Computed values

tetragonal Hf4NbN4 (space group I4/m, no. 87)
functional: rev-vdW-DF2
formation energy: -1.8 eV per atom

orthorhombic Ti3Mo (space group Cmcm, no. 63)
functional: EAM (force field)
bulk modulus: 130 GPa

tetragonal Ti5ZnGa2 (space group I4/mmm, no. 139)
functional: DFT-PBEsol
formation energy: -0.3 eV per atom

monoclinic Rb2AgTlF6 (space group C2/m, no. 12), [100] axis strained by +2%, remaining dimensions unchanged
functional: DFT-HSE06
calculated band gap: 2.7 eV

ScGaCl6 (space group C2)
functional: DFT-r2SCAN
calculated band gap: 3.8 eV

NbMoTe4, free-standing 2D crystal
functional: optB86b-vdW
density of states within about 0.2 eV of the Fermi level: 0.429 states/eV per atom

tetragonal CaWS4 (space group I41/a, no. 88)
functional: DFT-PBEsol
formation energy: -0.9 eV per atom

monoclinic MgSn2PbTe4 (space group P2/m, no. 10)
functional: BEEF-vdW
volume: 33 Å³ per atom

monoclinic BaLaFeSbO6 (space group Cm, no. 8)
functional: DFT-r2SCAN
net magnetic moment: 0.4 μB per atom

monoclinic ordered Ba0.5Sr0.5Mg2O3 (space group C2/m, no. 12)
functional: DFT-HSE06
calculated smallest direct gap: 3.963 eV

ZrNi2Cu3 (space group P6/mmm)
functional: PET-OMat-S (machine-learned potential)
elastic constant C44: 56.37 GPa
Poisson's ratio (Hill average): 0.316
longitudinal speed of sound in a polycrystal: 5.305 km/s
transverse speed of sound in a polycrystal: 2.751 km/s
elastic Debye temperature: 385.7 K

monoclinic GeFBr (space group P21/m, no. 11), with the lattice vectors of SnFBr
functional: DFT-HSE06
calculated band gap: 3.9 eV

trigonal Mo2C (space group P-31m, no. 162)
functional: DFT-HSE06
density of states within about 0.2 eV of the Fermi level: 0.487 states/eV per atom

triclinic C4H5N3O2 (space group P1, no. 1), under an applied pressure of 6 GPa
functional: rVV10
remark: without LO-TO splitting
highest zone-center phonon frequency: 3195 cm⁻¹

Cr2GaC MAX phase (space group P63/mmc, no. 194)
functional: DFT-r2SCAN
density of states within about 0.2 eV of the Fermi level: 0.729 states/eV per atom
shear modulus (Hill average): 135.6 GPa
Young's modulus (Hill average): 333.3 GPa
elastic constant C11: 367.2 GPa
elastic constant C12: 95.24 GPa
elastic constant C13: 137.7 GPa

monoclinic LiFeI4 (space group P2/m, no. 10), opposite spins on successive (100) layers
functional: rev-vdW-DF2
remark: doubtful: a label or description may not fit the structure that was computed
net magnetic moment: 0.0 μB per atom

tetragonal GeF2 (space group P4/nmm, no. 129)
functional: DFT (LDA)
calculated band gap: 3.5 eV

Zr3TiC2Ga2 (space group P3m1)
functional: SOGGA11
density of states within about 0.2 eV of the Fermi level: 0.349 states/eV per atom

CaLa2ZrO6 (space group R3)
functional: HSE06+BSE
remark: doubtful
binding energy of the lowest direct exciton: 0.923 eV
energy of the lowest bright exciton: 5.290 eV
refractive index at 589 nm with excitons: 2.108

rhombohedral Zr4Ir2Co (space group R-3m, no. 166), under biaxial strain of +1% in the (0001) plane
functional: DFT-r2SCAN
calculated band gap: 0.0 eV

rhombohedral Pt3Te2 (space group R32, no. 155), under biaxial strain of -0.75% in the (11-20) plane
functional: DFT-PBEsol
density of states within about 0.2 eV of the Fermi level: 0.309 states/eV per atom
energy relative to the unstrained cell: 1.210 meV/atom
mean in-plane stress, positive in tension: -1.275 GPa

orthorhombic ordered W0.75Mo0.25S2 (space group Imm2, no. 44), under an applied pressure of 8 GPa
functional: MACE-MPA-0+D3(BJ) (machine-learned potential)
volume: 16 Å³ per atom

rhombohedral Mn5Al2 (space group R-3m, no. 166)
functional: DFT-PBEsol
remark: doubtful
density of states within about 0.2 eV of the Fermi level: 0.949 states/eV per atom
spin polarisation near the Fermi level: 38.82 %
largest spin moment on one atom: 2.222 μB

orthorhombic Mg2PdO3 (space group Immm, no. 71)
functional: DFT-r2SCAN
longest distance from O to its first shell of neighbours: 2.281 Å

trigonal Ga3TiSn2N2 (space group P3m1, no. 156), with the lattice vectors of Sc3TiSn2N2
functional: r2SCAN+SOC
calculated band gap: 0.0 eV

C4H8N2O4 (space group C2/m), +3.6% shear strain between [100] and [010]
functional: OFR2
remark: doubtful
hole mass (harmonic mean over directions): 5.912 m_e

cubic Hf15Ru (space group Pm-3m, no. 221)
functional: DFT-r2SCAN
density: 13.44 g/cm³
mean distance to the nearest neighbour: 2.910 Å
lattice constant a: 7.002 Å
mean distance from the Hf site to its first shell of neighbours: 3.183 Å

monoclinic MgBeZn4S6 (space group Cm, no. 8), [100] axis strained by +2%, remaining dimensions unchanged
functional: GW (G0W0@HSE06)
calculated smallest direct gap: 4.395 eV

rhombohedral CsSrCaO6I (space group R3, no. 146)
functional: DFT-r2SCAN
volume: 17 Å³ per atom

hexagonal Fe3InSn2 (space group P6/mmm, no. 191)
functional: DFT-PBEsol
volume: 17 Å³ per atom

trigonal CaSbAsO6 (space group P312, no. 149)
functional: revTPSS
mean electron effective mass: 0.41 electron masses

triclinic SnPbCd2Br4I4 (space group P-1, no. 2)
functional: r2SCAN+rVV10
hole mass (harmonic mean over directions): 1.117 m_e